Simulation summary

UAlNaO<sub>5</sub> [C2/c, monoclinic] by r2SCAN shifted to the HSE06 gap -> direct absorption onset at α = 1 μm⁻¹ 4.34 eV, computed E<sub>onset</sub> − E<sub>g</sub> 0.43 eV, direct absorption onset at α = 10 μm⁻¹ 4.60 eV, linear absorption coefficient (direct transitions, 589 nm) 0.00 per μm, maximum theoretical PV efficiency for a 0.5-micrometer-thick absorber (direct absorption only) 0.0 %
C<sub>20</sub>H<sub>18</sub>S<sub>2</sub> [Cmc2<sub>1</sub>, orthorhombic] by r2SCAN+rVV10 shifted to the HSE06 gap -> direct absorption onset at α = 1 μm⁻¹ 4.28 eV, computed E<sub>onset</sub> − E<sub>g</sub> 0.11 eV, direct absorption onset at α = 10 μm⁻¹ 4.38 eV, linear absorption coefficient (direct transitions, 589 nm) 0.00 per μm, maximum theoretical PV efficiency for a 0.5-micrometer-thick absorber (direct absorption only) 0.0 %
C<sub>14</sub>H<sub>11</sub>N<sub>2</sub>NdO<sub>11</sub> [P-1, triclinic] by r2SCAN+rVV10 shifted to the HSE06 gap (remark: 4f levels left out) -> direct absorption onset at α = 1 μm⁻¹ 3.83 eV, computed E<sub>onset</sub> − E<sub>g</sub> 0.02 eV, direct absorption onset at α = 10 μm⁻¹ 3.89 eV, linear absorption coefficient (direct transitions, 589 nm) 0.00 per μm, maximum theoretical PV efficiency for a 0.5-micrometer-thick absorber (direct absorption only) 0.2 %
C<sub>5</sub>H<sub>6</sub>Br<sub>2</sub>N<sub>2</sub>O<sub>2</sub> [Pnma, orthorhombic] by r2SCAN+rVV10 shifted to the HSE06 gap -> direct absorption onset at α = 1 μm⁻¹ 5.00 eV, computed E<sub>onset</sub> − E<sub>g</sub> 0.71 eV, direct absorption onset at α = 10 μm⁻¹ 5.13 eV, linear absorption coefficient (direct transitions, 589 nm) 0.00 per μm, maximum theoretical PV efficiency for a 0.5-micrometer-thick absorber (direct absorption only) 0.0 %